Simulation summary

compound & space group & functional & result \\
\hline
Br6 K2 Th1 & P3̄1m & rVV10 & enthalpy of formation -2.02 eV per atom \\
Sr3MgAg2 & P4/mmm & r2SCAN & a-axis lattice constant 3.940 Å; lattice parameter c 12.35 Å; ρ 4.357 g/cm^3; average nearest-neighbor distance ⟨dNN⟩ 3.418 Å; average bond length from Sr to its 13 closest atoms 3.641 Å \\